First-principles data

We ran r²SCAN on neutral interstitial nitrogen in scandium zirconium phosphide ScZrP2 (R-3m) (52-atom cell) and found that its density of electronic states g(E) within roughly 0.4 eV on either side of the Fermi level is 0.316 states/eV per atom.

We ran MVS on zinc replacing vanadium in A15 PdV3 (Pm-3n) (16.7% Zn) and found that its density of electronic states g(E) within roughly 0.4 eV on either side of the Fermi level is 1.004 states/eV per atom.

We ran SCAN on a neutral N interstitial in ZrPd2Si2 (I4/mmm) (25-atom cell) and found that its density of electronic states g(E) within roughly 0.4 eV on either side of the Fermi level is 0.417 states/eV per atom.

We ran optB88-vdW on TiNb2Si6 (C222) and found that its density of electronic states g(E) within roughly 0.4 eV on either side of the Fermi level is 0.290 states/eV per atom.

We ran HSE on a neutral Sb vacancy (next to 6 Sb) in SnSb3 (Pmm2) (32-atom cell) and found that its density of electronic states g(E) within roughly 0.4 eV on either side of the Fermi level is 0.399 states/eV per atom.

When a neutral O vacancy in Mg2BiO4 (I41/amd) (28-atom cell) is calculated with r²SCAN, the density of electronic states g(E) within roughly 0.4 eV on either side of the Fermi level is 0.195 states/eV per atom.

When nickel replacing palladium in palladium copper boride Pd6Cu2B (Fm-3m) (1 in 24) is calculated with DFT-LDA (remark: doubtful), the density of electronic states g(E) within roughly 0.4 eV on either side of the Fermi level is 0.665 states/eV per atom.

When intermetallic Sr2Pt4GaAl3 (C222) is calculated with r²SCAN, the density of electronic states g(E) within roughly 0.4 eV on either side of the Fermi level is 0.441 states/eV per atom.

We ran GGA-PBEsol on cadmium replacing silver in intermetallic Ca4AuAg2 (R-3m) (1 in 8) and found that its density of electronic states g(E) within roughly 0.4 eV on either side of the Fermi level is 0.689 states/eV per atom.

We ran HSE12s+SOC on the palladium silver fluoride PdAgF4 (C2/c) and found that its density of electronic states g(E) within roughly 0.4 eV on either side of the Fermi level is 0.303 states/eV per atom.

When a neutral aluminum antisite on the germanium site in yttrium copper aluminum germanide Y3CuAl3Ge2 (P31m) (27-atom cell) is calculated with vdW-DF3-opt2, the density of electronic states g(E) within roughly 0.4 eV on either side of the Fermi level is 0.430 states/eV per atom.

We ran rev-vdW-DF2 on a neutral vacancy on the zirconium sublattice in intermetallic ZrRuAl (P31m) (27-atom cell) and found that its density of electronic states g(E) within roughly 0.4 eV on either side of the Fermi level is 0.655 states/eV per atom.

When nickel replacing palladium in intermetallic Pd2AgSn (Fm-3m) (25% Ni) is calculated with DFT-LDA, the density of electronic states g(E) within roughly 0.4 eV on either side of the Fermi level is 0.442 states/eV per atom.

We ran r²SCAN-L on intermetallic Ti2Nb5Pd (I4/mmm) and found that its density of electronic states g(E) within roughly 0.4 eV on either side of the Fermi level is 1.447 states/eV per atom.

When AuN2SiTi4 (P-6m2) is calculated with r²SCAN, the density of electronic states g(E) within roughly 0.4 eV on either side of the Fermi level is 0.482 states/eV per atom.

We ran r²SCAN on Al substituting for Ga (12-fold site) in AgGa6 (P4/mmm) (1 in 24) and found that its density of electronic states g(E) within roughly 0.4 eV on either side of the Fermi level is 0.343 states/eV per atom.

We ran r²SCAN+rVV10 on Cu substituting for Co in Fe3Co4Ge (P4/mmm) (1 in 16) and found that its density of electronic states g(E) within roughly 0.4 eV on either side of the Fermi level is 0.335 states/eV per atom, its spin polarisation of the electronic states near the Fermi level is -10.01 %, its net spin magnetisation per cell is 61.21 μ_B and its maximum site-projected spin moment is 3.157 μ_B.

When a neutral vacancy on the niobium sublattice (site 2 of 5) in intermetallic Nb14WFe (P4/mmm) (32-atom cell) is calculated with HISS, the density of electronic states g(E) within roughly 0.4 eV on either side of the Fermi level is 0.810 states/eV per atom.

We ran DFT-LDA on intermetallic Nb2Rh9Zn (P4/mmm) and found that its density of electronic states g(E) within roughly 0.4 eV on either side of the Fermi level is 0.880 states/eV per atom.

When the neutral gallium self-interstitial in intermetallic Pd6Ga8Al (R-3) (30-atom cell) is calculated with r²SCAN, the density of electronic states g(E) within roughly 0.4 eV on either side of the Fermi level is 0.248 states/eV per atom.

We ran DFT-LDA on Au substituting for Nb in NbRu2Al (Fm-3m) (1 in 8) and found that its density of electronic states g(E) within roughly 0.4 eV on either side of the Fermi level is 0.303 states/eV per atom.

When a neutral vacancy on the chromium sublattice in intermetallic Ta2CrFe3 (R-3m) (24-atom cell) is calculated with r²SCAN, the density of electronic states g(E) within roughly 0.4 eV on either side of the Fermi level is 0.855 states/eV per atom, the spin polarisation of the electronic states near the Fermi level is 17.45 %, the net spin magnetisation per cell is 25.22 μ_B and the maximum site-projected spin moment is 2.370 μ_B.

When the zirconium zinc oxide Zr4Zn2O (P-1) is calculated with r²SCAN+D3(BJ)-ATM, the density of electronic states g(E) within roughly 0.4 eV on either side of the Fermi level is 0.730 states/eV per atom.

When Al substituting for Mn in MnCo2Ge (Fm-3m) (25% Al) is calculated with LDA+SOC, the density of electronic states g(E) within roughly 0.4 eV on either side of the Fermi level is 0.528 states/eV per atom, the net spin magnetisation per cell is 16.04 μ_B, the maximum site-projected spin moment is 2.934 μ_B and the largest single-atom μ_orb (magnitude) is 0.028 μ_B.

When a neutral vacancy on the silicon sublattice (next to 2 Ge, 3 Mo, 3 Si and 2 Ta) in Ge2MoSi4Ta2 (C2) (27-atom cell) is calculated with r²SCAN-L, the density of electronic states g(E) within roughly 0.4 eV on either side of the Fermi level is 0.336 states/eV per atom.

When a neutral aluminum antisite on the gallium site (4-fold site) in intermetallic Ba2AuGa3Al4 (P-4m2) (30-atom cell) is calculated with r²SCAN, the density of electronic states g(E) within roughly 0.4 eV on either side of the Fermi level is 0.335 states/eV per atom.

When intermetallic WMo (P4/nmm) is calculated with DFT-LDA, the density of electronic states g(E) within roughly 0.4 eV on either side of the Fermi level is 0.596 states/eV per atom.

We ran r²SCAN on Cd substituting for Ga in Sc2Ni4GaGe3 (P-4m2) (1 in 4) and found that its density of electronic states g(E) within roughly 0.4 eV on either side of the Fermi level is 0.604 states/eV per atom.

We ran r²SCAN on Sn2GeSi (Cm) and found that its density of electronic states g(E) within roughly 0.4 eV on either side of the Fermi level is 0.043 states/eV per atom.

When Ge substituting for C (next to 3 Ta and 3 Ti) in Ta3Ti2V2C7 (R-3m) (4.76% Ge) is calculated with DFT-LDA, the density of electronic states g(E) within roughly 0.4 eV on either side of the Fermi level is 0.376 states/eV per atom.

When aluminum replacing germanium (site 3 of 10) in CGe10Si5 (Pm) (1 in 20) is calculated with GGA-PBEsol, the density of electronic states g(E) within roughly 0.4 eV on either side of the Fermi level is 0.132 states/eV per atom.

We ran GGA-PBEsol on zirconium replacing calcium (12-fold site) in B2Ca3Pd9Sn (P-3m1) (1 in 6) and found that its density of electronic states g(E) within roughly 0.4 eV on either side of the Fermi level is 0.340 states/eV per atom.